{"formula": "(101) surface of α-cristobalite SiO₂ with 4.9 Q³ silanols/nm²", "case": "band of the antisymmetric Ru-C stretch of CH bonded to two C and Ru (mixed with the skeletal bend at CH bonded to two C and Ru; one mode per cell) at the reacting site before the step O-Ru(C5H5)* + H2O + H2O → O-Ru(OH)* + CpH + H2O (earlier: RuCp2 binds at O-H and loses Cp as CpH), cell covering 1.6 square nanometres", "xc": "DFT (PBEsol)", "remark": "such values missed their lab check in r2SCAN+rVV10", "harmonic frequency [cm⁻¹]": 483}